Calculated properties

| Formula | Case | Method | Remark | Total EI cross section (12 eV) [Å²] | Total EI cross section (15 eV) [Å²] | Total EI cross section (20 eV) [Å²] | Total EI cross section (30 eV) [Å²] | Total EI cross section (50 eV) [Å²] | Total EI cross section (70 eV) [Å²] |
|---|---|---|---|---|---|---|---|---|---|
| gaseous SiOF | name: fluorooxosilicon | binary-encounter-Bethe (BEB) theory on G0W0 levels//ωB97X-D3(BJ) | not checked against measurements | 0.0425 | 0.515 | 1.55 | 3.26 | 4.88 | 5.41 |
| gaseous NbF4(OiPr) | name: tetrafluoro(isopropoxo)niobium | binary-encounter-Bethe (BEB) theory on Hartree-Fock orbitals with an ωB97M-V threshold | not checked against measurements | 0.0131 | 0.312 | 2.25 | 7.15 | 12.3 | 14.3 |
| gaseous SiF2Br2 | name: dibromodifluorosilane | binary-encounter-Bethe (BEB) theory on G0W0 levels//ωB97X-D3(BJ) | not checked against measurements | 0.0845 | 1.42 | 4.03 | 7.96 | 11.2 | 12.0 |
| gaseous NiClBr | name: bromochloronickel | binary-encounter-Bethe (BEB) theory on G0W0 levels//ωB97X-D3(BJ) | not checked against measurements | 0.167 | 1.61 | 3.95 | 7.01 | 9.56 | 10.1 |
| gaseous ZrF4(py) | name: tetrafluoro(pyridine)zirconium | binary-encounter-Bethe (BEB) theory on G0W0 levels//ωB97X-D3(BJ) | not checked against measurements | 0.197 | 1.24 | 5.13 | 11.6 | 18.0 | 20.2 |
| gaseous OiPr | name: isopropoxyl radical | binary-encounter-Bethe (BEB) theory on G0W0 levels//ωB97X-D3(BJ) | not checked against measurements | 0.109 | 0.727 | 2.81 | 6.16 | 9.13 | 9.91 |
| gaseous GaEtCl2 | name: dichloro(ethyl)gallium | binary-encounter-Bethe (BEB) theory on G0W0 levels//ωB97X-D3(BJ) | not checked against measurements | 0.198 | 2.01 | 5.73 | 10.7 | 14.6 | 15.3 |